DFT results

Task: estimate the rev-vdW-DF2 result for CH3 adsorbed on the Ru(0001) surface with 1.9 preadsorbed Cp ligands per nm² (1.59 nm² cell).
Answer: q_Bader(ads) -0.34 e, adsorption-induced work function change -0.13 eV and highest adsorbate normal-mode frequency (harmonic approximation) 2808 cm⁻¹

Q: What does rev-vdW-DF2 give for atomic B on Rh(100)?
A: The q_Bader(ads) is 0.17 e, the change in work function due to adsorption of one adsorbate per 1.16 nm² is 0.08 eV and the highest adsorbate normal-mode frequency (harmonic approximation) is 569 cm⁻¹.